Computed values

PBEsol gives the (100) surface of TiVO4 (Pmma) (7.6 Å film) a net moment of 0.14 μB/atom. PBEsol+DMFT predicts that a substitutional tantalum impurity at the platinum site in L12-ordered CrPt<sub>3</sub> (1 in 24) has a largest lasting moment of a d shell in the paramagnet of 3.547 μB and a largest instantaneous moment of a d shell of 3.784 μB.